Calculated properties

1. BiGa2FeO6 [R3], at the lattice parameters of BiIn2FeO6: PBEsol magnetization M 0.50 μ_B/atom
2. W3ReO12 [I4mm]: SevenNet-l3i5 (machine-learned potential) (remark: doubtful) bulk modulus K 230 GPa
3. PtPdTe3Se [P3m1]: AM05 electronic density of states near the Fermi level (within about 0.2 eV) 0.468 states/eV per atom
4. Rb2LiAuH6 [I4/mmm], [100] axis strained by +1%, remaining dimensions unchanged: RS-DDH calculated minimum direct band gap 4.725 eV
5. ordered K0.5Na0.5Sr0.5Ca0.5I3 [R3], +1% axial strain in the [11-20] direction: SevenNet-l3i5 (machine-learned potential) strain energy E_s 0.142 meV/atom, applied uniaxial stress (σ > 0 for tension) 0.101 GPa
6. V7Cr6 [R-3m], under biaxial strain of +4.5% in the (0001) plane: r²SCAN calculated band-gap energy 0.00 eV
7. ZnN6 [C2], at 2 GPa: vdW-DF2 energy at which optical absorption first reaches 10 per micrometre 3.772 eV, reflectance (589 nm) 14.31 %, index of refraction at 589 nm 2.217, extinction coefficient at 589 nm 0.000, index of refraction at 193 nm 0.800, extinction coefficient at 193 nm 1.806
8. Sr2TiRuO6 [P4/mmm], P4/mmm chemical order, 33% hetero-pairs: mBEEF (remark: doubtful: it includes the strain energy of another functional's geometry) relative energy vs. Fm-3m ordering 26.92 meV/atom
9. 6H-SiC [P63mc], +0.75% [1-100]/[11-20] shear strain: HLE17 (remark: doubtful: the k-points may have missed a band edge, or a crossing of bands) electron band mass 0.64 m₀ [measured: unstrained SiC (6H, P63mc): electron mass 0.61 m_e]
10. ordered Cs2AgAs0.5P0.5 [Amm2]: HSE06 V/N 36.7 A^3/atom
11. GaAl5SbAs5 [Pmm2], +4.5% shear strain between [100] and [010]: HSE06 avg. NN distance r_NN 2.482 angstrom, shortest Al–neighbor distance in the first coordination shell 2.468 angstrom, maximum first-shell bond length around aluminum 2.611 angstrom
12. PtCo2PdNi4 [Pmmm], +0.5% axial strain in the [100] direction: MS-PBEl (remark: doubtful: the cells may be in different spin or electronic states, so their differences needn't come from the stated change) electronic density of states near the Fermi level (within about 0.2 eV) 0.926 states/eV per atom, spin polarisation near the Fermi level -69.38 %, maximum local spin moment 2.040 Bohr magnetons